Computed values

Q: What does SevenNet-0 (machine-learned potential) give for Sc2SnC in R-3m?
A: The elastic constant C44 is 29.05 GPa, the Poisson's ratio (Hill average) is 0.325, the longitudinal speed of sound in a polycrystal is 5.162 km/s, the transverse speed of sound in a polycrystal is 2.631 km/s and the elastic Debye temperature is 332.2 K.

Q: What does hybrid DFT (HSE06) give for MgWSe4 in P2/c?
A: The density of states within about 0.4 eV of the Fermi level is 0.116 states/eV per atom.

Q: What does DFT (r2SCAN) give for ZrSiN2O in Cc?
A: The mean distance from the Zr site to its 4 nearest neighbours is 2.078 Å.

Task: estimate the PET-OMat-S (machine-learned potential) result for MgCd2Se3 in Cmc21.
Answer: volume 28.9 Å³/atom

Experimentally, ZnTe (cubic, F-43m) has a band gap of 2.25 eV (300 K).
Q: What does DSH give for ZnTe in P63mc?
A: The calculated smallest direct gap is 2.592 eV.

Task: estimate the r2SCAN+D3(BJ)-ATM result for B32 LiAl (+2.25% biaxial strain in the (110) plane, other dimensions held).
Answer: density of states within about 0.2 eV of the Fermi level 0.154 states/eV per atom, mean Fermi velocity 5.408 10⁵ m/s, Drude plasma energy (mean over directions) 2.638 eV, resistivity times mean free path, ρλ (mean over directions) 41.56 10⁻¹⁶ Ω m², energy relative to the unstrained cell 6.585 meV/atom and mean in-plane stress, positive in tension 2.854 GPa

Q: What does SevenNet-0 (machine-learned potential) give for Ba3Lu4O9 in R32 (remark: without LO-TO splitting)?
A: The top optical phonon is 667 cm-1.

Q: What does DFT (PBEsol) give for Hg2InAlI4 in P1 (+2.25% biaxial strain in the (001) plane)?
A: The lowest optical phonon at the zone centre (negative if imaginary) is 10.25 cm⁻¹.